Calculated properties

CH$_2$CHCCHCHCHC adsorbed on the Rh(111) surface / rev-vdW-DF2 / closest C(ads)–Rh(surf) contact 1.97 Å / longest C–C bond in the adsorbed species 1.46 Å